Computed values

Crystal; Case; Functional; Remark; Infrared intensity (per cell, field normal to the surface) [km/mol]
low-cristobalite SiO₂(101) (single-silanol coverage: 4.9 nm⁻²); band of the bend of OH bonded to Si (one mode per cell) at the reacting site after the step O-H* + GaMe3 → O-GaMe2* + CH4, cell area 1.6 nm²; rev-vdW-DF2; "not checked against measurements; the product may have lower forms"; 37